Within HSE06 hybrid DFT, near-interfacial V_O defect with one N atom added, a-HfO<sub>2</sub> on a-In<sub>3</sub>GaZn<sub>2</sub>O<sub>8</sub> (2.9 Å into the amorphous In3GaZn2O8 from interface 1) (remark: one site in one model; a metastable level; this method missed its lab check) is found to have an E(0/-1) − E<sub>V</sub>, with E<sub>V</sub> of amorphous In<sub>3</sub>GaZn<sub>2</sub>O<sub>8</sub> of 1.22 eV.